Simulation summary

We ran r²SCAN+rVV10 on a surface O atom (bonded to 3 Hf, and to Ga of the adsorbate; 1.7 Å below the adsorbate-free surface's top heavy atom) beside the adsorbed product of the step O-H* + O-Ga(OH)2* → (O)2Ga(OH)* + H2O (earlier: GaMe3 binds at O-H and loses Me as CH4, then H2O replaces the grafted group's Me with OH, releasing CH4 (twice)) on hydroxylated monoclinic HfO₂ (1̄11) facet with 2.3 terminal OH and 2.3 μ-OH groups per nm² (coverage 0.76 per nm²) (remark: the product may have lower forms) and found that its smallest bond length d(O–Hf) is 2.15 angstrom, its longest O-Hf bond distance is 2.20 angstrom and its substrate–adsorbate bond distance d(O–Ga) is 2.09 angstrom.